Simulation summary

amorphous InGaZnO4 (a-InGaZnO4), O atom (neighbours Zn at 1.95 Å (which has 4 O), Zn at 2.04 Å (4 O), In at 2.13 Å (5 O), In at 2.38 Å (6 O); 2.61 Å from the defect) at interstitial H (charge 0; as H on metal; nearest metals Zn at 1.7 Å, In at 1.9 Å, Ga at 2.8 Å, Zn at 2.8 Å and In at 2.9 Å)
functional: HSE06 on r2SCAN geometries
remark: a learned potential made the glass; the structure isn't a minimum in HSE06; this form is never the stable one in HSE06
s-projected atomic spin population (PAW sphere): 0.002 electrons
l = 1 projected spin population in the atom's PAW augmentation sphere: 0.063 electrons

L12 Zn3Nb (Pm-3m), (110)-oriented single crystal, current in the (110) plane at 90° to [001], completely diffuse boundary scattering at the surfaces
functional: r2SCAN + a Boltzmann size-effect model
remark: not checked against measurements; its bulk resistivity comes from a calculation that missed its lab check
295 K resistivity of a 5 nm-thick film: 23.3 μΩ·cm
295 K resistivity of a 10 nm-thick film: 17.7 μΩ·cm
295 K resistivity of a 20 nm-thick film: 14.6 μΩ·cm

the gas-phase dissociation SiMe3(NEt2) → SiMe3 + NEt2
functional: ωB97M-V//ωB97X-D3(BJ)
remark: not checked against measurements
BDE at 0 K: 4.11 eV

GaAs (F-43m), recoiling As atom, bonded to 4 Ga, 144-atom cell at 0 K, kicked along [-0.2 -1 -0.57], 29° from pointing at a bonded neighbour, on a line that passes 1.2 Å from the Ga atom 2.1 Å ahead, one trajectory after a recoil of 22.6 eV
functional: HSE06 on r2SCAN geometries
remark: not checked against measurements
stored energy E_stored of the displacement damage after structural relaxation: 2.72 eV

wz-AlN with a cation-site B concentration of 8.33%, (0001) film, εxx = εyy = 0%, single SQS cell (Al44B4N48), lowest unconstrained switching pathway found, 48 f.u. switched
functional: HSE06 on r2SCAN+rVV10 geometries
calculated Eg (at the transition state): 5.26 eV

oxygen vacancy in amorphous In–Ga–Zn–O (In:Ga:Zn = 5:1:6), 162-atom supercell, sample 7, EF at the CBM, referenced to ½O2
functional: HSE06 hybrid DFT
remark: a learned potential made the glass; not checked against measurements
E_f at the most stable site (q = 0): 2.33 eV

gas-phase dissociation ZnEt2(OH2) → ZnEt(OH2) + C2H5
functional: PBE0-D3(BJ)//ωB97X-D3(BJ)
remark: not checked against measurements
BDE at 0 K: 2.75 eV

B-diniobium pentoxide (C2/c), chlorine interstitial
functional: DD-RSH-CAM
remark: a lower state may be missing; an unsure finite-size correction; this method missed its lab check
trap level Et − Ev (+5/+1): 2.10 eV
trap depth Ec − Et (+5/+1): 2.87 eV

c-elemental silicon, gallium at a substitutional site, most favourable atomic arrangement for each defect charge
functional: r2SCAN meta-GGA
relaxation volume in charge state -1 with the Fermi level at the valence band maximum: 2.6 Å3
relaxation volume ΔV_rel of the -1 charge state, Fermi energy at the conduction band edge: 5.5 Å3
biaxial strain coefficient of the formation energy ((001) plane, tensile strain positive) in charge state -1, Fermi energy at the valence-band maximum: -20 meV/%
formation energy strain slope, uniaxial tension ∥ [110], q = -1, EF − E_VBM = 0: -10 meV/%

single Ti atom on freestanding monolayer h-BN with a tetravacancy (one B and its three nearest neighbours missing)
functional: HSE06+rVV10 on r2SCAN+rVV10 geometries
remark: the same calculation in r2SCAN+rVV10 missed its lab check; the top is a crossing of two electronic states
saddle-point energy for permeation relative to the free atom: -2.38 eV
transition-state energy for passing through the sheet, relative to an adatom on the pristine sheet: -1.69 eV

added zinc atom in amorphous SiO2 of normal density made by bond switching, defect charge +1, EF at mid-gap, mean over cells (lowest-energy site in each)
functional: HSE06 on r2SCAN geometries
remark: not checked against measurements; the glass is a bond-switching model
incorporation energy relative to an isolated Zn atom: 0.70 eV

the bcc W(110) / 7 S atoms per nm² / bcc W(110) junction, listed from the bottom up, close-packed rows parallel
functional: LAK + Landauer transport
remark: the same calculation in r2SCAN missed its lab check on sharp joins of pure metals; an idealized interface
ASR (area-specific resistance): 1.83 fΩ m²
average electron reflection coefficient: 56.0 %
area-normalised Landauer conductance, G/A: 0.3064 ×10¹⁵ S/m²

Zn/Ta co-substituted AlN in the layered hexagonal phase, kept flat, with cation-site fractions of 25% and 12.5%, respectively, zero external stress, random alloy modelled by one Al30Zn12Ta6N48 SQS
functional: DFT-LDA
remark: not checked against measurements
energy above the wurtzite phase: 131.5 meV per formula unit

reaction GeF2Br(g) + e⁻ → GeFBr⁻(g) + F(g)
functional: CCSD(T)//ωB97X-D3(BJ)
remark: not checked against measurements
0 K thermochemical limit for the reaction: 1.89 eV

loss of O⁻ from OsO3 on gas-phase electron attachment to leave neutral OsO2
functional: ωB97M-V//ωB97X-D3(BJ)
remark: not checked against measurements
0 K thermochemical limit for the reaction: 4.51 eV

the gas-phase dissociation GeHMeCl2 → GeMeCl2 + H
functional: CCSD(T)//ωB97X-D3(BJ)
remark: not checked against measurements
BDE at 0 K: 3.48 eV